When Co2Zr6N [C2/m, no. 12] is calculated with r²SCAN, the formation energy is -0.58 eV per atom.
When GaKTe2 [I-42d, no. 122] is calculated with r²SCAN, the formation energy is -0.81 eV per atom.
When Be3Rh4Ti [P4/mmm, no. 123] is calculated with r²SCAN, the formation energy is -0.77 eV per atom.
We ran HSE06 on normal spinel SnMg2O4 and found that its formation energy is -2.30 eV per atom.
We ran r²SCAN on Sn4FeMn [I422, no. 97] and found that its formation energy is 0.07 eV per atom.
When V6C5 [P3112, no. 151] is calculated with PBEsol, the formation energy is -0.65 eV per atom.
We ran r²SCAN on ZrFe10Si2 [Immm] and found that its formation energy is -0.21 eV per atom.
When Zr2PSe2 [P63mc] is calculated with vdW-DF-cx, the formation energy is -1.41 eV per atom.